* BxPd1−xN (x = 0.933) in No. 194, randomly mixed alloy: r2SCAN+rVV10 (remark: The cell didn't keep the structure that is given, since its atoms moved up to 1.4 Å from their sites and it was strained by 8%, so its values are those of a distorted form) mean magnitude of ms(Pd) inside atomic spheres 0.31 μB
* chalcopyrite-type LiPN2 (001), terminated by a half-occupied layer of N, with LiP beneath, from the bulk band edges: r2SCAN meta-GGA electron affinity χ 2.28 eV
* C, Pd migration by the interstitial mechanism, diamond-cubic, charge 0: RPA+ on HSE06's orbitals (remark: HSE06's own value at that k-point differs by 0.64 eV from that with the cell's usual sampling, so the defect's levels disperse or its state differs) barrier to long-range migration in 3D 3.85 eV
* P2S7 (110) in No. 14, terminated by S (out of PS), with S, S, P (out of PS) and S beneath: r2SCAN+rVV10 calculated forbidden gap width at the crystal surface 2.26 eV
* CuxAg1−xGaSe2 (x = 0.375) in No. 122, randomly mixed alloy: HSE06 hybrid DFT calculated band gap including spin-orbit coupling 1.28 eV, calculated bowing constant of the band gap 0.30 eV
* BaCaGa4O8 (100) in No. 44, O-terminated, with Ga2O2 beneath, from the bulk band edges: HSE06 hybrid DFT E_vac − E_VBM 7.75 eV
* Ge0.233In0.767Te in Fm-3m, random alloy: r2SCAN+rVV10 mixing energy 5.9 meV atom⁻¹, ΔH_mix/[x(1 − x)] 0.066 eV per shared site, density 6.68 g cm⁻³, excess volume relative to Vegard's law 0.2 %
* Mg4P6N12S in No. 217, O dopant on a N site, defect formation energy minimized over growth conditions: r2SCAN with HSE06 band edges formation energy for EF in the middle of the band gap 1.38 eV
* CuZn2AlSe4 in No. 121, Zn antisite on the Cu site: r2SCAN with HSE06 band edges (0/+1) thermodynamic transition level above the valence band edge 2.21 eV, (0/+1) thermodynamic transition level below the conduction band edge 0.02 eV
* famatinite-type Cu3AsSe4 (102), Cu3AsSe4-terminated, with Cu3AsSe4 beneath: r2SCAN meta-GGA Δz of surface As (positive away from the slab center) 0.11 Å
* SrCuInS3 in No. 11, Ho dopant on a Sr site: r2SCAN with HSE06 band edges (remark: further charges may be stable) non-4f unpaired-electron count for net charge +1 0.00, non-4f unpaired-electron count for net charge 0 1
* YCuO3 (010) in No. 57, YO2-terminated, with Cu beneath: r2SCAN meta-GGA Δz of surface Y (positive away from the slab center) -0.22 Å, Δz of surface O (positive away from the slab center) 0.05 Å